[r2SCAN+rVV10] C4H6N2OS [#19]: ΔE(VB1–VB2) = 0.00 eV
[r2SCAN+rVV10] chalcopyrite AlAgTe2: ΔE(VB1–VB2) = 0.12 eV
[DFT (r2SCAN)] La2BiO5 [C2]: ΔE(VB1–VB2) = 0.14 eV
[DFT (r2SCAN)] Y2GeO5 [#14]: ΔE(VB1–VB2) = 0.00 eV